[HSE06 + SOC] AlGaN (43.75% Al)/AlGaN (68.75% Al) heterojunction grown on AlN(0001) (remark: this method failed a lab check: barrier for holes): barrier height for holes going from Al0.4375Ga0.5625N to Al0.6875Ga0.3125N = 0.186 eV
[a dielectric-dependent hybrid + SOC] Sr0.5Pb0.5TiO3/BiAl0.25Sc0.75O3 heterojunction grown on BiAl0.25Sc0.75O3(001): barrier height for holes going from Sr0.5Pb0.5TiO3 to BiAl0.25Sc0.75O3 = 0.230 eV, computed bandgap of Sr0.5Pb0.5TiO3 = 2.606 eV, computed bandgap of BiAl0.25Sc0.75O3 = 3.303 eV
[a dielectric-dependent hybrid + SOC] Ba0.5Sr0.5TiO3/Sr0.5Ca0.5SnO3 heterojunction grown on Ba0.5Sr0.5TiO3(001): barrier height for holes going from Ba0.5Sr0.5TiO3 to Sr0.5Ca0.5SnO3 = 1.004 eV, computed bandgap of Ba0.5Sr0.5TiO3 = 3.286 eV, computed bandgap of Sr0.5Ca0.5SnO3 = 4.836 eV
[a dielectric-dependent hybrid + SOC] BaZr0.75Sn0.25O3/BaSnO3 heterojunction grown on BaSnO3(001): barrier height for holes going from BaZr0.75Sn0.25O3 to BaSnO3 = 0.049 eV, computed bandgap of BaZr0.75Sn0.25O3 = 5.684 eV, computed bandgap of BaSnO3 = 3.031 eV
[a dielectric-dependent hybrid + SOC] YGa0.25Lu0.75O3/LaAl0.75Lu0.25O3 on YGa0.25Lu0.75O3(001): barrier height for holes going from YGa0.25Lu0.75O3 to LaAl0.75Lu0.25O3 = 0.151 eV, computed bandgap of YGa0.25Lu0.75O3 = 5.910 eV, computed bandgap of LaAl0.75Lu0.25O3 = 6.086 eV
[a dielectric-dependent hybrid + SOC] β-Al0.25Ga1.75O3/β-Al1.25In0.5Ga0.25O3 on β-In0.25Ga1.75O3(001) (remark: this method failed a lab check: barrier for holes): barrier height for holes going from β-Al0.25Ga1.75O3 to β-Al1.25In0.5Ga0.25O3 = 0.219 eV
[a dielectric-dependent hybrid + SOC] KNb0.25Sb0.75O3/Na0.5Ag0.5NbO3 heterojunction grown on KNb0.25Sb0.75O3(001): barrier height for holes going from KNb0.25Sb0.75O3 to Na0.5Ag0.5NbO3 = -0.966 eV, computed bandgap of KNb0.25Sb0.75O3 = 3.201 eV, computed bandgap of Na0.5Ag0.5NbO3 = 2.602 eV
[a dielectric-dependent hybrid + SOC] Ca0.5Pb0.5ZrO3/SrZr0.75Sn0.25O3 heterojunction grown on Ca0.5Pb0.5ZrO3(001): barrier height for holes going from Ca0.5Pb0.5ZrO3 to SrZr0.75Sn0.25O3 = 1.525 eV, computed bandgap of Ca0.5Pb0.5ZrO3 = 4.344 eV, computed bandgap of SrZr0.75Sn0.25O3 = 6.301 eV
[a dielectric-dependent hybrid + SOC] LaAl0.75Sc0.25O3/NaTaO3 heterojunction grown on SrTiO3(001): barrier height for holes going from LaAl0.75Sc0.25O3 to NaTaO3 = 0.270 eV, computed bandgap of LaAl0.75Sc0.25O3 = 6.115 eV, computed bandgap of NaTaO3 = 4.452 eV
[a dielectric-dependent hybrid + SOC] β-(Al0.75Ga0.25)2O3/β-Ga2O3 heterojunction grown on β-Al1.5In0.25Ga0.25O3(010) (remark: this method failed a lab check: barrier for holes): barrier height for holes going from β-(Al0.75Ga0.25)2O3 to β-Ga2O3 = -0.159 eV
[HSE06 + SOC] Ge/In0.0625Al0.125Ga0.8125P0.875Sb0.125 heterojunction grown on Ge(110): barrier height for holes going from Ge to In0.0625Al0.125Ga0.8125P0.875Sb0.125 = 0.736 eV, computed bandgap of Ge = 0.716 eV, computed bandgap of In0.0625Al0.125Ga0.8125P0.875Sb0.125 = 1.750 eV
[a dielectric-dependent hybrid + SOC] KNbO3/AgNbO3 on GdScO3(001): barrier height for holes going from KNbO3 to AgNbO3 = -0.717 eV, computed bandgap of KNbO3 = 2.932 eV, computed bandgap of AgNbO3 = 2.268 eV